{"formula": "Rb2KSnF8", "sg": "P2/m", "xc": "r2SCAN meta-GGA", "electron DOS effective mass [m₀]": 8.7, "effective conduction band density of states (300 K) [cm^-3]": 6.5e+20, "energy difference from the first conduction band to the next with the same spin [eV]": 4.27, "E_CBM(opposite spin) − E_CBM [eV]": 4.05, "m_h [m₀]": 23, "effective hole mass for density of states calculations [m₀]": 14}